## trigonal Cs2KScV2O8 (space group #156)
DFT (PBE) results
enthalpy of mixing ΔH_mix from the P-3m1 end members Cs3ScV2O8 and K3ScV2O8: -2.422 meV/atom